DFT results

SrInP in P3m1, No. 156
functional: rVV10
computed largest gap near E<sub>F</sub>: 0.678 eV
computed HOMO-LUMO energy gap ΔE<sub>HL</sub>: 0.678 eV